According to r2SCAN+rVV10 shifted to the HSE06 gap, TcCl4 [Pbca, No. 61] has a real part of the refractive index for E ∥ a at 589 nm of 2.32, an index of refraction along b at a wavelength of 589 nm of 2.28 and a refractive index at 589 nm for light polarized along c of 2.31.